First-principles data

According to HSE06-D3(BJ)//r2SCAN+rVV10, a neutral B atom on Ga's site in GaP(001)-(2×2), H-covered (a single H on every dimer, surface cell of 1.18 nm²) (remark: r2SCAN+rVV10 missed its lab check) has a segregation energy from the tenth atomic layer to the second atomic layer (negative if favourable) of -0.13 eV, a segregation energy from the tenth atomic layer to the fourth atomic layer (negative if favourable) of -0.50 eV, a segregation energy from the tenth atomic layer to the sixth atomic layer (negative if favourable) of -0.01 eV and a segregation energy from the tenth atomic layer to the eighth atomic layer (negative if favourable) of -0.14 eV.